Simulation summary

Within r²SCAN+rVV10, KNaLuF5 (potassium sodium lutetium fluoride) in C2221 is found to have a heat of formation of -3.73 eV per atom.
strontium magnesium tungstate in Fm-3m was studied in r²SCAN+rVV10, where its heat of formation equals -3.08 eV per atom.
CaAlSi (calcium aluminum silicide) in I41md was studied in r2SCAN, where its heat of formation equals -0.43 eV per atom.
Within vdW-DF-cx, KInBr2 (potassium indium bromide) in Pmmn is found to have a heat of formation of -1.20 eV per atom.
Sc3NbH8 in Pm-3m was studied in r2SCAN, where its heat of formation equals -0.66 eV per atom.
Na7CdBC57 in P1 was studied in PBEsol, where its heat of formation equals 0.02 eV per atom.
indium oxyiodide in Pmmn was studied in r²SCAN+rVV10, where its heat of formation equals -1.30 eV per atom.
Within r2SCAN, ScCoGeH in P4/nmm is found to have a heat of formation of -0.58 eV per atom.